Calculations on tetragonal LaNiCuSi2 (#129) with r2SCAN yield a N(E) within ~0.2 eV of EF of 0.366 states/eV per atom. With LDA, we obtain for hexagonal CrCo7 (#187) (remark: doubtful) a N(E) within ~0.2 eV of EF of 1.089 states/eV per atom, a spin polarisation of the electronic states near the Fermi level of -8.75 %, a VRH shear modulus G of 146.5 GPa, a Young's modulus E in the Hill approximation of 372.1 GPa, a single-crystal elastic constant C11 of 471.9 GPa and a single-crystal elastic constant C12 of 181.5 GPa. With LDA, we obtain for hexagonal AgNiS2 (#194) (remark: doubtful) a N(E) within ~0.2 eV of EF of 0.602 states/eV per atom. With r2SCAN, we obtain for D019 Ti3In (P63/mmc) (-0.5% uniaxial strain along [1-100]) a N(E) within ~0.2 eV of EF of 0.866 states/eV per atom, a strain energy of 0.239 meV per atom and a uniaxial stress (tension positive) of -0.632 GPa. With r2SCAN, we obtain for La3Rh2InGa2 (Amm2) a N(E) within ~0.2 eV of EF of 0.796 states/eV per atom. Calculations on orthorhombic YRuPt (#74) with PBEsol yield a N(E) within ~0.2 eV of EF of 0.727 states/eV per atom. Calculations on monoclinic La4Al3Ga (#12) with r2SCAN yield a N(E) within ~0.2 eV of EF of 0.439 states/eV per atom, a VRH shear modulus G of 34.83 GPa, a Young's modulus E in the Hill approximation of 86.26 GPa, a Poisson's ratio from the Hill-averaged bulk and shear moduli of 0.238, a longitudinal sound velocity vl (polycrystalline) of 4.261 km/s and a polycrystalline transverse sound velocity of 2.498 km/s. With BEEF-vdW, we obtain for orthorhombic MnRu (#74) (using the VRu cell parameters) a N(E) within ~0.2 eV of EF of 1.054 states/eV per atom, a mean carrier speed at the Fermi energy of 2.985 10⁵ m/s, a spin polarisation of the electronic states near the Fermi level of 32.03 % and a largest atomic spin magnetic moment of 3.083 Bohr magnetons.